Simulation summary

Within r2SCAN+rVV10, the reaction W(CO)6 → W(CO)5* + CO at a full inhibitor layer of (dimethylamino)trimethylsilane (bound by SiMe3(NMe2) + H* → SiC3H9* + C2H7N; 2.8 per nm²), less one molecule per cell, on amorphous SiO2 with 4.1 OH per nm² (1.45 nm² cell) (remark: one patch of a glass that a learned potential made; the slab has a lower form) is found to have a d(W–O) of the reacting pair at the TS of 3.03 angstrom and a d(W–C) of the reacting pair at the TS of 3.14 angstrom.